DFT results

| compound | space group | case | theory | remark | result |
|---|---|---|---|---|---|
| RhRu2 | C2/m | (001) face, 6.1 Å thick layer | r2SCAN meta-GGA | - | calculated band gap 0.0 eV |
| Al3Sb2As | P3m1 | - | DFT (PBE) | - | unit-cell edge length a 4.292 Å; c 10.52 Å; calculated density 3.953 g/cm^3; average nearest-neighbour interatomic distance 2.589 Å; minimum atomic pair distance r_min 2.491 Å |
| 2H-CuInO2 | P63/mmc | (11-20) surface, 6.6 Å film | PBE+D4 | - | electron affinity 4.4 eV |
| CuAu-ordered GaAlN2 | - | - | revPBE | - | calculated band gap 2.5 eV |
| Al3CuNi2 | P4mm | neutral antisite copper on the aluminum sublattice (next to 8 Al, 1 Cu and 5 Ni), vs. pure elements, 24 atoms/cell | vdW-DF-cx | doubtful: it includes the strain energy of another functional's geometry | formation energy E_f 0.6 eV |
| Sb2SSeTe | P21/m | (010) face, 4.1 Å thick layer | rVV10 | - | electron affinity 3.7 eV |
| α-stannous sulfide | Pnma | neutral antisite tin on the sulfur sublattice, S-rich limit, 32-atom supercell | PET-OMat-S (machine-learned potential) | doubtful: it includes the strain energy of another functional's geometry | formation energy E_f 3.2 eV |
| Al3In2P2As3 | R3m | (11-20) face, 6.2 Å thick layer | DFT (PBE) | - | electron affinity 4.8 eV |